Calculated properties

Formula  Space group  System  experimental value  Functional  Remark  Result
BHO2  P2_12_12_1  -  -  DFT (r2SCAN)  -  bulk modulus B 86 GPa
CuO5TaTi  P2_1/c  -  -  DFT (r2SCAN)  -  ρ_calc 5.63 g/cm3; E_hull (compound itself excluded from the hull) 46 meV atom⁻¹; E_coh 6.49 eV/atom
Bi2O3  Pmn2_1  -  Bi2O3 (P21/c): cohesive energy = 1735.6 kJ/mol (298 K, enthalpy of atomisation at 298.15 K); Bi2O3 (monoclinic, P21/c): density = 9.04 g/cm³  DFT (r2SCAN)  -  ρ_calc 7.83 g/cm3; E_hull (compound itself excluded from the hull) 50 meV atom⁻¹; E_coh 3.82 eV/atom
K3S6Sc2Tl  C2/m  -  -  G0W0 from r2SCAN  -  smallest direct energy gap from single-shot GW with r²SCAN orbitals and eigenvalues 2.65 eV; offset of the smallest direct gap above the band gap in G0W0 starting from r2SCAN 0.17 eV
Al4Co3Cu  Im-3m  (211)-oriented surface  -  DFT (r2SCAN)  -  specific surface energy 2.26 J/m^2
GdNbSiN4  Cc  -  -  DFT (r2SCAN)  -  ρ_calc 5.42 g/cm3; E_hull (compound itself excluded from the hull) 66 meV atom⁻¹; E_coh 6.26 eV/atom
ordered PdSe0.5S0.5  Pmc2_1  -  -  r2SCAN+rVV10  -  cell volume per atom 18.5 Å^3/atom
Ag3Cu2F9  R-3c  -  -  hybrid DFT (HSE06)  -  computed VBM–CBM gap 1.97 eV
CoMo  Cmme  (112)-oriented surface  -  DFT (r2SCAN)  -  work function Φ 4.62 eV
Co2Te3  P63/mcm  -  -  r2SCAN+rVV10  -  magnetic moment 0.10 μB/atom
Dy2O7Ti2  C2/m  -  -  B3LYP  -  cell volume per atom 15.1 Å^3/atom
GaMn13Pd7  C2  -  -  DFT (r2SCAN)  -  cell volume per atom 14.7 Å^3/atom
IrPTi  F-43m  -  -  HSEsol  -  formation energy per atom -1.16 eV/atom
Mn5PtAs2  P-4m2  -  -  r2SCAN+rVV10, by a search for non-collinear orders  -  M_tot (noncollinear) 0.00 μB per formula unit
CuFeO2  I41cd  -  -  r2SCAN+U  -  energy gain of noncollinear order over the lowest collinear state 0.0 meV per magnetic atom; energy gain of noncollinear order at fixed geometry 0.0 meV per magnetic atom; stabilisation energy of non-coplanar magnetic order with respect to the lowest-energy planar or collinear order 0.0 meV per magnetic atom; energy gain of the lowest magnetic state found (collinear or noncollinear) over the trial's own order 0.0 meV per magnetic atom; net magnetisation per magnetic atom with non-collinear spins allowed 0.00 μ_B; magnetization allowing for noncollinear spins 0.00 T
Lu2Ta3ReRu8OsSn5  P1  (10-2) surface  -  DFT (r2SCAN)  -  specific surface energy 2.12 J/m^2
B4Co2Mn  Immm  -  -  DFT (r2SCAN)  -  cell volume per atom 7.7 Å^3/atom
As2CdSe2Th5  R-3m  -  -  r2SCAN+rVV10  -  ρ_calc 9.54 g/cm3; E_hull (compound itself excluded from the hull) 89 meV atom⁻¹; E_coh 5.76 eV/atom; density of states at the Fermi level 0.67 per eV per atom
hexagonal Ge2Sb2Te5  -  -  -  G0W0 from HSE06 with spin-orbit coupling  -  E_inv (G0W0, negative for inverted bands) -0.64 eV; class margin from G₀W₀ quasiparticle energies 0.64 eV
CuFeRu2O6  C2/m  -  -  r2SCAN+U  -  cell volume per atom 11.1 Å^3/atom
Na2O7Se2  C2/c  -  -  hybrid DFT (HSE06)  -  computed lowest direct bandgap 5.25 eV; ρ_calc 2.95 g/cm3; E_hull (compound itself excluded from the hull) 11 meV atom⁻¹
Nb3NiSi2  Pnma  -  -  DFT (r2SCAN)  -  magnetic moment 0.00 μB/atom
F4Rh3  P-3  -  -  DFT (r2SCAN)  the magnetic order is undecided  largest site-resolved magnetic moment 0.27 μ_B; μ0M 0.08 T; abs(P(EF)) 23 %; ferromagnetic stabilization energy relative to the lowest competing magnetic order 0.0 meV per magnetic atom
GaO6SnTa  P4_2nm  -  -  r2SCAN+rVV10  -  formation energy per atom -2.45 eV/atom